Calculated properties

Calculations on ordered In0.5Ga0.25Al0.25P (R3m) with DFT (PBEsol) yield a direction-averaged hole mass mh (harmonic mean) of 0.200 m₀.
Calculations on SeI2 (P42/mnm) with TASK yield a direction-averaged hole mass mh (harmonic mean) of 1.432 m₀.